low-density amorphous InGaZnO4 (5.53 g/cm³), O atom (neighbours Zn at 1.88 Å (which has 2 O), Zn at 1.89 Å (4 O), In at 2.14 Å (5 O); 3.3 Å from the defect) at an O vacancy (charge 0; the missing O was bonded to 2 In, 1 Ga and 1 Zn; nearest metals Zn at 1.5 Å, Ga at 1.6 Å, In at 2.3 Å, In at 2.6 Å and Zn at 3.8 Å) by r2SCAN meta-GGA (remark: not checked against measurements; a learned potential made the glass; with the core hole its sign may differ) → O 1s BE shift (initial state only) vs. mean O BE of the defect-free film -0.21 eV, initial-state oxygen 1s core-electron binding energy minus that of the same atom without the defect -0.26 eV